Calculated properties

Fe on Ga's site in wurtzite GaN (P63mc) (in its lowest form at each charge) was studied in DD-r2SCAN (remark: not checked against measurements), where its minimum principal component of the elastic dipole tensor for q = 0 (positive = expansive) equals 1.1 eV, its intermediate eigenvalue of the elastic dipole tensor in charge state 0 (positive for lattice expansion) equals 1.6 eV and its largest principal value of the elastic dipole tensor in charge state 0 (positive for lattice expansion) equals 1.6 eV.
An O atom (bonded to 1 In, 1 Ga and 2 Zn at 1.91 to 2.41 Å) in reduced-density amorphous InGaZnO4 (ρ = 5.53 g cm⁻³) (quenched sample no. 6, free of defects) was studied in LAK on r2SCAN geometries (remark: such values missed their lab check; a learned potential made the glass), where its ¹⁷O C_Q equals 2.54 MHz.
a freestanding (110)-oriented ZrO2 thin film 8 cation layers thick, cut from the ferroelectric orthorhombic Pca2_1 phase (in-plane variable-cell relaxation, area A taken as cut, bare surfaces, polar axis ∥ [001]) was studied in LDA on r2SCAN+rVV10 geometries (remark: not checked against measurements), where its surface energy per unit area (mean of both faces) equals 1.72 J m⁻², its energy above the bulk monoclinic (P21/c) polymorph equals 539.1 meV per cation, its energy of the parent bulk crystal relative to the bulk monoclinic (P21/c) phase equals 40.1 meV per cation and its unsigned vacuum potential jump ΔV_vac between opposite faces equals 0.00 eV.
A C atom (in C5H5; bonded to H and 2 C; one of 4 alike) of reacted ZrCp(NMe2)3 (split into C6H18N3Zr (on Al and O) and C5H5 (on Al)) on clean α-Al2O3(0001) slab (surface coverage 0.73 nm⁻²) was studied in HSE06 ΔSCF on r2SCAN+rVV10 geometries (remark: not checked against measurements; other products may be lower), where its core-level C 1s binding-energy shift (relative to C bonded to H, 2 C and Zr in gaseous ZrCp(NMe2)3) equals -1.81 eV.
Within RPBE//rev-vdW-DF2, the decomposition of surface-bound CH3C(CH)OH to surface-bound CH2C(CH)OH and hydrogen adatom on Ru(0001) (remark: not checked against measurements) is found to have a ΔE of reaction with adsorbates at infinite separation of -0.06 eV.
gaseous CoCl2(NH2)⁻ (quartet, anion of: amidodichlorocobalt) was studied in ωB97X-D3(BJ), where its zero-point energy correction equals 0.701 eV, its lowest harmonic wavenumber ν̃_min equals 69 cm⁻¹ and its maximum harmonic vibrational wavenumber equals 3661 cm⁻¹.
The initial uptake of bis(ethylcyclopentadienyl)ruthenium after the inhibitor aniline (100 Pa; a layer with a one-molecule gap in each cell wherever it stays) on model Cu native oxide (Cu2O(100), [μ-OH] = 5.6 nm⁻²) vs. model SiOCH (methylated a-SiO2, [Si-CH3] = 2.8 nm⁻², [OH] = 1.4 nm⁻²) (precursor gas at 10 Pa) was studied in transition-state theory on rev-vdW-DF2//r2SCAN+rVV10 (no better than guessing on published processes) (remark: this method missed its lab check on sticking probabilities; first steps on ideal surfaces, not a film's selectivity; one patch of a glass that a learned potential made; the limits are for a further step that takes 1 s or no time; the slab may have a lower form; this approach missed its lab check on selectivity; uptake on SiOCH is rough; uptake on oxidised Cu is rough), where its lower bound of log10 of the oxidized-Cu-to-SiOCH uptake-rate ratio at 150 °C equals -0.4 and its upper end of the estimated range of log10 of the oxidized Cu to SiOCH uptake rate ratio at 150 °C equals 2.6.
Within RPBE on rescaled r2SCAN geometries, a free-standing 0.62 nm thick (010) film of TiSi2 (Fddd) (with a the shortest axis and c the longest, 9 atomic layers, both faces Si-terminated and cut 0.72 Å above the next Ti layer, 300 K, current along [10-1]) (remark: not checked against measurements) is found to have a width-normalised ballistic conductance for a chemical potential shift of -0.2 eV of 3.07 G₀/nm, a width-normalised ballistic conductance for a chemical potential shift of -0.1 eV of 3.43 G₀/nm, a width-normalised ballistic conductance for a chemical potential shift of +0.1 eV of 3.84 G₀/nm and a width-normalised ballistic conductance for a chemical potential shift of +0.2 eV of 3.60 G₀/nm.
Within r2SCAN+rVV10 on rev-vdW-DF2 geometries, an ordered monolayer of the thiol C12H23F3S (R-SH → RS* + H*, R = 12,12,12-trifluorododecyl, H* on a surface anion) on bare anatase TiO2(101) slab (1-molecule cell, 2.58 molecules/nm²) (remark: this kind of calculation missed its lab check; such changes were mostly too negative; protons moved, so the layer isn't quite the equation's product) is found to have a change in work function after coating, taken as the vacuum-level step with band bending neglected of -0.66 eV.
Within PBE0-D3(BJ), the gas-phase reaction MgCl(SMe) → MgCl + SMe (remark: not checked against measurements) is found to have a ΔH_diss(298 K) of the bond of 293.6 kJ/mol and a reaction entropy change at 298 K, 1 bar of 135 J/(mol K).
Within CCSD(T)//ωB97X-D3(BJ), the gas-phase dissociative ionization e⁻ + Hf(NH2)(NMe2) → Hf(NMe2) + NH2⁺ + 2 e⁻ (remark: not checked against measurements) is found to have a 0 K thermochemical threshold energy of 15.60 eV.
Within r2SCAN+rVV10, the band of the O-H stretch of hydrogen-bonded OH bonded to Si (the higher in wavenumber of 2 such; one mode per cell) at the reacting site before the step O-SiHCl2* + H2O → O-SiHCl(OH)* + HCl (earlier: SiHCl3 binds at O-H and loses Cl as HCl) on amorphous SiO2 slab bearing 4.1 OH per square nanometer of surface (supercell cross-section 1.5 nm²) (remark: such values missed their lab check in r2SCAN+rVV10; one small patch, and a learned potential made the glass) is found to have a harmonic frequency ω of 3554 cm⁻¹ and a ν̃_harm with H replaced by ²H of 2588 cm⁻¹.
Within DFT (r2SCAN), an O atom (bonded to 2 In, 1 Ga and 1 Zn; 2.28 Å from the defect) at an O vacancy holding one H (charge -1; as H on metal; the missing O was bonded to 2 In and 2 Zn; nearest metals Zn at 1.8 Å, Zn at 1.9 Å, In at 2.1 Å, In at 2.5 Å and Zn at 3.6 Å) in amorphous In-Ga-Zn oxide (In:Ga:Zn = 4:2:3) (remark: such values missed their lab check; a learned potential made the glass; it may ionize in a larger cell; metals trap two of the electrons, and in HSE06 such forms are almost never as stable as charge +1) is found to have a ¹⁷O C_Q of 1.19 MHz and an EFG tensor asymmetry of 0.15.
Within DFT (PBEsol), perovskite SrHfO3 with 2 Y for Hf and 1 O vacancy in 8 formula units (lowest arrangement found, stress-free, space group Pm, pseudocubic axes a ≤ b ≤ c, single domain at 0 K and fixed strain) (remark: the same calculation in r2SCAN+rVV10 missed its lab check) is found to have an average static permittivity ⟨εs⟩ of 29.3, an a-axis static dielectric constant of 35.5, a static dielectric constant along b of 25.9 and a c-axis static dielectric constant of 26.6.
H loss from NH3* to give NH2* and H* on the Si-terminated (210) facet of TiSi (axis convention b < c < a) was studied in harmonic transition-state theory on optB88-vdW//rev-vdW-DF2 (remark: the same calculation in rev-vdW-DF2 missed its lab check on barriers), where its log10 of the rate constant of the forward reaction in s⁻¹ at 200 °C equals 0.8, its log10 of the rate constant of the forward reaction in s⁻¹ at 300 °C equals 2.9, its log10 of the rate constant of the forward reaction in s⁻¹ at 400 °C equals 4.3, its log10 of the backward rate constant in site⁻¹ s⁻¹ at 300 °C and unit coverages equals 5.1 and its log10 γ at 300 °C, γ = reaction probability per gas-surface collision equals -2.6.
Within r2SCAN+rVV10, one CO molecule in amorphous Si4O5N2 (at one cell's bottleneck, in a ring of 8 Si, 3 N and 5 O atoms, centred 1.92 Å from the nearest atom of the undisturbed glass, closest contact C to O 2.34 Å) (remark: not checked against measurements; a learned potential made the glass; for the intact gas, which may also react with the glass) is found to have a permeation barrier (highest point on the lowest-barrier path through the glass, relative to the free gas) of 0.98 eV, an Ea for diffusion (highest transition state on the easiest route through the glass vs. the most stable site) of 1.14 eV and a zero-point energy correction to the permeation barrier of 0.05 eV.
nitrogen interstitial in the subsurface region of Ir(111) (1.7 nitrogen atoms per nm², in the most stable of the sites lying 2.15 to 4.3 Å under the surface) was studied in r2SCAN+rVV10 on rescaled rev-vdW-DF2 geometries (remark: the same calculation in rev-vdW-DF2 missed its lab check on pure metals), where its N absorption energy E_abs referenced to gas-phase NH3 − 3/2 H2 (negative values are exothermic) equals 3.82 eV and its energy difference ΔE with respect to N at the surface adsorption site equals 3.13 eV.
The etch step (*Ge)3GeCl + NH3(g) → (*Ge)3Ge(NH2) + HCl(g) (NH3 replacing Cl) on Ge(111):Cl (1 Cl per top Ge) (supercell cross-section 1.25 nm²) was studied in HSE06-D3(BJ)//r2SCAN+rVV10 with a ωB97M-V cluster correction (remark: not checked against measurements; other bonds change too), where its reaction energy ΔEr (free reactants → free products) equals 0.58 eV, its reaction energy from separated reactants to adsorbed products equals 0.36 eV and its desorption energy of the gas-phase product equals 0.22 eV.
Y_In at the (111) intrinsic stacking fault in InP (#216) (net charge 0 e) was studied in r2SCAN (VASP), where its Q_Bader(Y), site nearest the fault plane equals 1.9 e, its closest yttrium–phosphorus contact at the position nearest the plane of the fault equals 2.689 Å, its off-site shift Δr(Y) at the site closest to the fault equals 0.05 Å, its net atomic charge of Y from Bader analysis, far from the fault equals 1.8 e, its shortest Y–P bond length far from the fault equals 2.688 Å and its distance of the Y atom from its ideal site in the bulk-like region far from the fault equals 0.01 Å.
Mg on Mo's site in 2H-MoS2 (P63/mmc) was studied in r2SCAN+rVV10, where its r_min(Mg–S), charge state q = 0 equals 2.48 Å, its displacement of Mg from the lattice site in charge state 0 equals 0.01 Å, its r_min(Mg–S), charge state q = -1 equals 2.47 Å and its displacement of Mg from the lattice site in charge state -1 equals 0.02 Å.
Within HISS, V_O defect in the interface region of a-Al2O3 on a-InGaZnO4 (z = 0.4 Å into a-Al2O3 (z = 0 at interface 2), bonding neighbors: 2 Al, 2 In) (remark: one site in one model; includes a wider rearrangement of the stack; not converged with the cell's size; an unsure charge correction; a lower structure may be missing; the same calculation in HSE06 missed its lab check) is found to have a disproportionation energy U_eff for 2 D^q → D^(q+1) + D^(q−1), q = +1 of -1.65 eV.
the ionizing electron–SeO(OH)2 collision producing SeO(OH) + OH⁺ + 2e in the gas phase was studied in PBE0-D3(BJ)//ωB97X-D3(BJ) (remark: not checked against measurements), where its 0 K thermochemical threshold energy equals 15.72 eV.
Within scalar-relativistic r2SCAN, an isolated Si⁰–Zn⁰ atom pair (best candidate found for the electronic ground state) is found to have an energy of the HOMO with the atoms 1.8 Å apart of -5.33 eV, an energy of the HOMO with the atoms 2 Å apart of -5.10 eV and an energy of the HOMO with the atoms 2.2 Å apart of -4.92 eV.
Within transition-state theory on optB88-vdW//r2SCAN+rVV10 (no better than guessing on published processes), the initial uptake of MoCl5 with no inhibitor on bare WC(0001), ending in W versus amorphous SiO2 with 4.1 OH per nm² (precursor gas at 10 Pa) (remark: r2SCAN+rVV10 missed its lab check on sticking probabilities; first steps on ideal surfaces, not a film's selectivity; one patch of a glass that a learned potential made; the slab has a lower form; this approach missed its lab check on selectivity; uptake on SiO2 may be too low; uptake on WC(0001) may be too high) is found to have an orders of magnitude in uptake-rate ratio, WC(0001) over SiO2, at 250 °C of 0.0, an orders of magnitude in uptake-rate ratio, WC(0001) over SiO2, at 400 °C of 0.4 and an orders of magnitude in uptake-rate ratio, WC(0001) over SiO2, at 550 °C of 1.